crystal, symmetry, method, remark, formation energy [eV per atom]
MgBe2ZnSe3S, "Cm, #8", mBEEF, -, -1.0
Be3Zn5S7Se, "P3m1, #156", DFT (PBEsol), -, -0.9
LaTi2TaO8, I-4m2, DFT-LDA, doubtful: it includes the strain energy of another functional's geometry, -3.3
cubic CsGeBr3, Pm-3m, PET-OMAD-S (machine-learned potential), -, -1.2
Ge3SeS5, P3m1, r2SCAN meta-GGA, doubtful: it includes the strain energy of another functional's geometry, -0.2
Mg2Cd5S7, R3m, vdW-DF-cx, doubtful: it includes the strain energy of another functional's geometry, -1.0
CaGe2Te3, "Immm, #71", r2SCAN meta-GGA, -, -0.6
SnHf2SiO8, "Cmmm, #65", r2SCAN meta-GGA, -, -3.0